Calculated properties

Formula  Space group  System  Method  Work function [eV]
CuIn$_4$ (110)  Ccce  5.5 Å thin film  DFT-LDA  4.39
PdNiInSb  -  (100) thin film, thickness: approx. 7 Å, indexing: ordered cell, substitution: Au for outermost In  r2SCAN meta-GGA  4.61